DFT results

According to r2SCAN+rVV10, Cs2NpSe4 [No. 139] has a volume of 37.3 Å³/atom.
At the r2SCAN+rVV10 level, CsTlPbBi2 [No. 119] shows a colour CIELAB (L*) of 74, a colour CIELAB (a*) of 2, a colour CIELAB (b*) of -3 and a colour CIELAB (C*) of 4.
According to r2SCAN+U+rVV10, Mn2VO9 [No. 4] has a field gradient Vzz (V) of -3.13 ×10²¹ V/m², a field gradient's asymmetry (V) of 0.77, a quadrupole coupling size (V) of 3.94 MHz and a highest NQR line (V) of 0.791 MHz.
According to r2SCAN+SOC, C12H25NO13 [P1] has a valence spin splitting of 0.00 meV and a conduction spin splitting of 0.00 meV.
At the r²SCAN level, YTeF [No. 129] shows a theoretical least direct gap of 1.34 eV and a theoretical band gap with spin-orbit coupling of 1.09 eV.
According to r2SCAN+U, Ca2CrRuO6 [P21/c] has a mean electron effective mass of 1.50 m_e.
At the r²SCAN level, Ag6SeF12 [No. 148] shows a field gradient Vzz (Ag) of 2.30 ×10²¹ V/m², a field gradient's asymmetry (Ag) of 0.73, a field gradient Vzz (Se) of 0.51 ×10²¹ V/m² and a field gradient's asymmetry (Se) of 0.00.
According to r2SCAN+rVV10, SbSe [No. 12] has a shear modulus of 10.9 GPa, a Young's modulus of 28.4 GPa, a Poisson ratio of 0.30, a density of 5.64 g/cm³, a hydrostatic bulk modulus of 19.6 GPa and a universal anisotropy index of 9.1.
According to r2SCAN+rVV10, C3BiH9 [No. 2] has an elastic constant (C45) of -0.1 GPa, an elastic constant (C46) of 0.0 GPa and an elastic constant (C56) of -1.1 GPa.
According to r²SCAN, LaPdGa2Si [No. 44] has an elastic constant (C11) of 157 GPa, an elastic constant (C12) of 61.4 GPa, an elastic constant (C13) of 81.7 GPa, an elastic constant (C22) of 165 GPa, an elastic constant (C23) of 69.1 GPa and an elastic constant (C33) of 173 GPa.
According to r²SCAN, SrMg3TiN4 [No. 8] has an elastic constant (C46) of 4.1 GPa.
According to r2SCAN+rVV10 shifted to the HSE06 gap, Te6O11Cl2 [Cmcm] has an onset of direct absorption at 1 per μm of 4.26 eV, a theoretical onset above band gap of 0.12 eV, an onset of direct absorption at 10 per μm of 4.37 eV, a direct absorption at 589 nm of 0.00 per μm and an efficiency of an ideal solar cell 0.5 μm thick by direct absorption of 0.0 %.
At the r2SCAN+rVV10 level, KHPo [Pm] shows a states at the Fermi level of 0.37 per eV per atom.
According to r²SCAN, MgGaSn2 [No. 65] has a nearest neighbours (Ga–Sn) of 3.15 Å and a nearest neighbours (Mg–Sn) of 3.15 Å.
At the r²SCAN level, Sc3Zr3RhTe2 [No. 189] shows a formation energy of -0.80 eV/atom.
At the r2SCAN+rVV10 level, TaS2Br2 [No. 2] shows an energy above hull of 22 meV/atom, a cohesive energy of 4.44 eV/atom, a density of 5.52 g/cm³ and a formation energy with spin-orbit coupling of -0.938 eV/atom.
At the r2SCAN+rVV10 level, C13H11FeNO [P-1] shows a field gradient Vzz (O) of -17.6 ×10²¹ V/m², a field gradient's asymmetry (O) of 0.18, a quadrupole coupling size (O) of 10.9 MHz and a highest NQR line (O) of 3.24 MHz.
At the r²SCAN level, ScW2Tc3 [No. 123] shows a resistivity times mean free path along worst axis of 28.1 ×10⁻¹⁶ Ω m².
According to r²SCAN, Sr2GaSn [No. 38] has a resistivity times mean free path along worst axis of 219 ×10⁻¹⁶ Ω m².
At the r²SCAN level, SrRu2P2 [No. 139] shows a quadrupole coupling size (Ru) of 61.0 MHz, a highest NQR line (Ru) of 18.3 MHz, a field gradient Vzz (P) of -0.39 ×10²¹ V/m² and a field gradient's asymmetry (P) of 0.00.
At the r2SCAN+rVV10 level, C4H15NO12Si5 [P21] shows a formation energy of -1.47 eV/atom.
At the r²SCAN level, SmTiO3Cl [No. 12] shows a mean Bader charge (Sm) of 2.21 e, a mean Bader charge (Ti) of 2.34 e, a mean Bader charge (O) of -1.26 e and a mean Bader charge (Cl) of -0.78 e.
At the r²SCAN level, Cr5Ir6Ga [Immm] shows a largest spin moment within a sphere of 2.66 μB.
According to r²SCAN, Ba2Ti3Nb4O18 [P21/c] has a theoretical band gap of 3.22 eV.